DFT results

hybrid DFT (HSE06) predicts that the (110) surface of SnSeTe [C2/m] (15.1 Å film) has a calculated energy band gap of 0.00 eV. hybrid DFT (HSE06) predicts that the (11-20) surface of ordered Cs1.5Rb0.5KSb [P3m1] (film 9.2 angstroms in thickness) has a calculated direct gap E_g,dir of 0.367 eV. PET-OMat-S (machine-learned potential) predicts that AlIrTcTa [F-43m] has an atomic volume of 15.1 Å3/atom. hybrid DFT (HSE06) gives neutral interstitial tellurium (Te_i) in ordered ZnSe0.5Te0.5 [P3m1] (36-atom supercell, referenced to the pure elements) a ΔE_f of 2.34 eV. HISS gives a neutral vacant yttrium site (VY) (next to 10 Al, 2 Au, 3 Pd and 2 Y) in Al4AuPdY2 [Amm2] (supercell of 32 atoms) a density of states within about 0.4 eV of the Fermi energy of 0.293 states/eV per atom. DFT (r2SCAN) predicts that the (10-10) surface of GaIr3Y2 [P6_3/mmc] (film 9.5 angstroms in thickness) has a ⟨d_NN⟩ of 2.673 angstrom, a z_max − z_min of the slab's atomic positions of 8.119 angstrom and a minimum interatomic distance of 2.523 angstrom. SOGGA gives SnGe [P21] (remark: doubtful: it includes the strain energy of another functional's geometry) a ΔE_f of 0.07 eV atom⁻¹. DFT-LDA gives Ga4IrCo3 [Pmmm] a density of states within about 0.4 eV of the Fermi energy of 0.580 states/eV per atom and a largest local spin magnetic moment μ_spin of 0.048 μ_B. DFT (r2SCAN) predicts that the (010) surface of ZnMg2O3 [Ama2] (film 4.0 angstroms in thickness) has an electron affinity of 3.10 eV. DFT (r2SCAN) predicts that the (110) surface of USeTe [Pnma] (film 3.7 angstroms in thickness) has a largest local spin magnetic moment μ_spin of 2.217 μ_B. DFT (r2SCAN) gives In3Gd2Yb [P-3m1] (remark: 4f moments left out) a density of states within about 0.4 eV of the Fermi energy of 0.555 states/eV per atom, a spin polarization near the Fermi level of 10.85 % and a largest local spin magnetic moment μ_spin of 6.930 μ_B. DFT (PBEsol) gives Sn7Si5 [Cm] an atomic volume of 30.5 Å3/atom. DFT-LDA predicts that the (311) surface of L12 Ir3Ta (film 7.0 angstroms in thickness) (remark: doubtful: it includes the strain energy of another functional's geometry) has a surface energy σ of 4.29 J/m^2. WC predicts that Ga3PSb2 [P3m1] has a density of states within about 0.4 eV of the Fermi energy of 0.063 states/eV per atom. DFT (PBEsol) gives Nb2Sr2BaO8 [R3m] a ΔE_f of -2.97 eV atom⁻¹. SOGGA predicts that Al3PtFe2 [P4/mmm] has a net magnetization of 0.09 μB per atom. EAM (force field) gives the (110) surface of Au4Ta [I4/mmm] (film 6.2 angstroms in thickness) a surface energy σ of 1.14 J/m^2. WC gives nitrogen replacing sulfur (NS) (site 1 of 2) in Zn3S2Se [P3m1] (25% N substitution) (remark: doubtful: the moment doesn't fit the electron count, so bands are partly filled on this k-mesh) a cell spin magnetic moment of 0.654 μ_B and a largest local spin magnetic moment μ_spin of 0.220 μ_B. DFT (r2SCAN) predicts that MgHg2S3 [Imm2] has a ΔE_f of -0.70 eV atom⁻¹. DFT (PBEsol) gives a neutral copper antisite on the yttrium site (CuY) in ZnCuY2As2O2 [P-4m2] (supercell of 32 atoms) a density of states within about 0.4 eV of the Fermi energy of 0.324 states/eV per atom. hybrid DFT (HSE06) predicts that the (10-10) surface of V2GaC [P63/mmc] (7.5 Å film) has a calculated energy band gap of 0.00 eV. hybrid DFT (HSE06) predicts that NbHfPb2O6 [Fm-3m] has a density of states within about 0.4 eV of the Fermi energy of 0.334 states/eV per atom. DFT (PBEsol) predicts that the (110) surface of MoSrF6 [I4/m] (film 8.7 angstroms in thickness) has a calculated energy band gap of 0.00 eV. hybrid DFT (HSE06) predicts that the (001) surface of Bi2O2Se [C2/c] (film 11.5 angstroms in thickness) has a calculated energy band gap of 2.63 eV. DFT (r2SCAN) predicts that SrPbSn2O6 [I-42m] has an atomic volume of 13.4 Å3/atom. hybrid DFT (HSE06) gives the (100) surface of LaCuIrGe2 [I-4m2] (4.2 Å film) a calculated energy band gap of 0.00 eV. WC gives Ta2NiO6 [P4_2/mnm] (remark: doubtful: it includes the strain energy of another functional's geometry) a ΔE_f of -2.50 eV atom⁻¹. r2SCAN+rVV10 predicts that the (100) surface of CaMgGe [Pnma] (7.4 Å film) has an electron affinity of 1.95 eV. DFT (PBEsol) gives P substituting for Te in MgTe [F-43m] (1 in 16) a substitution energy of 2.09 eV. DFT-LDA predicts that the (100) surface of TiMoCu [P4/nmm] (7.8 Å film) (remark: doubtful: it includes the strain energy of another functional's geometry) has a surface energy σ of 2.94 J/m^2. hybrid DFT (HSE06) predicts that a neutral vacant platinum site (VPt) in Pt2Mo [Cmcm] (supercell of 36 atoms) has a density of states within about 0.4 eV of the Fermi energy of 0.426 states/eV per atom. PBEsol+DMFT gives a (110) slab of ZnCoMn2 (approximately 8 Å thick) a largest long-lived d-shell local moment in the paramagnetic state of 3.634 μ_B and a maximum equal-time d-shell moment of 3.761 μ_B.